Calculated properties

* In3B2As5 [Imm2], +1.5% biaxial strain in the (100) plane: DFT-PBEsol E(ε) − E(0) 4.999 meV atom⁻¹, average in-plane stress (tensile positive) 2.494 GPa
* ilmenite-type zinc metagermanate, +2.25% shear strain between [0001] and [1-100]: DFT-HSE06 theoretical minimum vertical band gap 4.596 eV, E(ε) − E(0) 0.521 meV atom⁻¹, shear stress 0.687 GPa
* In4BN4Sb [R3m]: r2SCAN+rVV10 density of states within about 0.2 eV of the Fermi energy 0.116 states/eV per atom
* La6As2P3Te [C2/m]: DFT-r2SCAN density of states within about 0.4 eV of the Fermi energy 0.234 states/eV per atom, polycrystalline shear modulus in the Voigt-Reuss-Hill approximation 43.04 GPa, VRH-averaged elastic modulus E 107.5 GPa, ν (Hill average) 0.249, v_L (polycrystal) 4.772 km/s, polycrystalline shear wave velocity 2.760 km/s
* LaNi2GeSb [P4/nmm]: DFT-r2SCAN theoretical energy band gap 0.00 eV
* Eu2PBr [R-3m], -1% uniaxial strain along [11-20]: DFT-r2SCAN average Fermi velocity 0.548 10⁵ m/s, spin polarization P close to the Fermi level 96.02 %, highest spin magnetic moment among all atomic sites 6.517 Bohr magnetons
* Co4AgAl5 [P4/mmm]: MACE-MPA-0 (machine-learned potential) lowest q = 0 optical phonon frequency ν_opt (minus sign if imaginary) 59.28 1/cm
* C2H10N2OSe3W [P2_1/c]: HSE06+D3 average Se-site bond length (first coordination sphere) 2.431 angstrom
* Pb2HfO4 [I4/mmm], at 15 GPa: DFT-HSE06 lattice parameter a 3.982 angstrom, c 12.45 angstrom, D_calc 11.06 g/cc, mean nearest-neighbour (NN) spacing 2.094 angstrom, average Pb-site bond length (first coordination sphere) 2.277 angstrom
* Mn2Co21B6 [Fm-3m]: DFT (LDA) net magnetic moment μ 0.70 μB per atom
* hexagonal GST-147, +6.75% shear strain between [11-20] and [1-100]: DFT-HSE06 theoretical energy band gap 0.21 eV; vs lab value: GeSb4Te7 (amorphous): optical gap = 0.5 eV (film, optical transmission)
* Hg3SSe2 [P3m1]: DFT-r2SCAN volume per atom 28.5 Å3/atom
* Hf3Al [Pm-3n]: HISS polycrystalline shear modulus in the Voigt-Reuss-Hill approximation 62.80 GPa, VRH-averaged elastic modulus E 158.0 GPa, elastic stiffness coefficient c11 207.6 GPa, elastic stiffness coefficient c12 59.63 GPa, elastic stiffness coefficient c44 56.28 GPa, ν (Hill average) 0.258
* Ta2Mo4C3 [Cm]: DFT-PBEsol ΔE_f -0.33 eV per atom
* Ba3Ti2O7 [Imm2], -3% biaxial strain in the (010) plane, other dimensions held: DFT-r2SCAN mean nearest-neighbour (NN) spacing 2.151 angstrom, shortest center-to-vertex distance in the Ba coordination polyhedron 2.713 angstrom, longest Ba bond length in the first coordination shell 2.814 angstrom
* TiPtGe [P4_2/mmc]: RPA@r2SCAN energy relative to the ordered F-43m structure 335.7 meV atom⁻¹
* Nb2CoIrNi8 [P-4m2]: DFT-r2SCAN (remark: doubtful: two programs disagree under PBEsol) density of states within about 0.4 eV of the Fermi energy 0.759 states/eV per atom
* KNi2Se2 [I4/mmm]: PBEsol+DMFT largest persistent d-electron local moment in the paramagnet 0.257 Bohr magnetons, largest instantaneous d-shell moment m_inst 1.054 Bohr magnetons, quasiparticle mass enhancement factor m*/m_b 1.734
* YGeSi [Cmcm]: DFT-HSE06 lowest q = 0 optical phonon frequency ν_opt (minus sign if imaginary) 81.23 1/cm
* ZrTaFe3Co [R3m]: MS-PBEl net magnetic moment μ 0.00 μB per atom
* Ta4Co7Ag [R-3m], -3% uniaxial strain along [1-100]: DFT-HSE06 net magnetic moment μ 1.32 μB per atom
* bismuth disulfide [C2/m]: MGGAC (remark: doubtful) harmonic mean of the directional hole effective masses 0.495 m0
* KAlSe2 [C2/c]: SCAN harmonic mean of the directional hole effective masses 1.094 m0
* gray arsenic [R-3m], -1% uniaxial strain along [1-100]: PET-OMAD-S+D3(BJ) (machine-learned potential) (remark: doubtful: it relaxed to a cell whose proportions differ from the given one's by over 8%) lowest q = 0 optical phonon frequency ν_opt (minus sign if imaginary) 141.1 1/cm